Simulation summary

We ran r2SCAN-D4/SMD//B3LYP-D4 on the aqueous HF2⁻ etch step on SiN_x (cage cluster Si4(NH)6, Si-N bond broken at corner Si(OH)-NH, other corners H-passivated) (3 further explicit waters, etchant at 1 mol/L, direct path with no adduct) (remark: this method missed its lab check; the change with temperature is unreliable; ωB97M-V's Si-N barriers are far below those from measured etch rates) and found that its log10 of the Eyring rate per bond in s⁻¹ (80 °C, 1 mol/L of etchant) is 7.1. We ran r2SCAN on r2SCAN+rVV10 geometries on a freestanding (110)-oriented tetragonal HfO2 (P42/nmc) thin film with a thickness of 6 cation layers (indexed on a 3.6 × 3.6 × 5.2 Å cell, with 2 HF taken up on each face per 26 Å² cell) (remark: not checked against measurements; it may have no barrier to the lower form; the bare film was held to its symmetry; only metastable) and found that its energy change from the bare film (per HF taken up, negative if favorable) is -2.542 eV. When dissociation of adsorbed cyclo[CH(O)CHCHCHCHCH] into cyclo[CCHCHCH(O)CHCH]* and H* on Mo(110) is calculated with rev-vdW-DF2, the C-H distance in the transition state (breaking bond) is 1.72 Å, the magnitude of the transition state's imaginary frequency (rigid slab) is 1013 cm-1, the net Bader charge on the adsorbate in the transition state is -1.96 e and the zero-point correction to the forward barrier is -0.20 eV. When a 3-layer stack of H-MoTe2 in AbA CaC AbA stacking (sites lettered from the bottom, anions in capitals) is calculated with rev-vdW-DF2 (remark: not checked against measurements), the spacing between the facing atomic planes of layers 1 and 2 (from the bottom) is 3.442 Å and the spacing between the facing atomic planes of layers 2 and 3 (from the bottom) is 3.442 Å.